Computed values

1. Al2SbAs (P-4m2), 3 + 3 superlattice: PBE0 calculated band gap 2.24 eV
2. LaMn2Si2 (lanthanum manganese silicide) (I4/mmm, tetragonal): r²SCAN (remark: doubtful; without LO-TO splitting) highest optical phonon frequency at Γ 355 cm-1
3. SrCaS6 (strontium calcium sulfide) (P-4, tetragonal): HISS+SOC calculated band gap 3.12 eV
4. CaCuAl6 (P4/mmm): HSE calculated band gap 0.00 eV